Calculated properties

[LDA] TiBi2AlO6 (space group R-3), +2.4% biaxial strain in the (0001) plane: electronic DOS in a window of about ±0.2 eV centered on the Fermi energy = 0.275 states/eV per atom
[PBE] La2PbSnO6 (space group I4/m): average electron effective mass = 1.44 m_e
[LDA] FeCl3, ultrathin sheet: calculated minimum vertical band gap = 0.436 eV
[r2SCAN+rVV10] CdZnSe2 (space group P-4m2), +1% biaxial strain in the (001) plane: average electron effective mass = 0.10 m_e
[HSE06@PBE] HfGe3O8 (space group Cmmm), -2.4% biaxial strain in the (001) plane: calculated minimum vertical band gap = 4.031 eV
[PBE] Mg8S7Se (space group P3m1), +0.5% uniaxial strain along [1-100]: strain energy E_s = 0.099 meV per atom, σ_uniaxial (tensile > 0) = 0.273 GPa
[PBEsol] Au3Cu5O4 (space group C2): average Au-site bond length (first coordination sphere) = 2.182 Å
[rigid-ion Morse (force field)] anatase TiO2, +4.5% shear strain between [100] and [001]: min. optical phonon freq. at Γ (imag. as negative) = 256.9 cm-1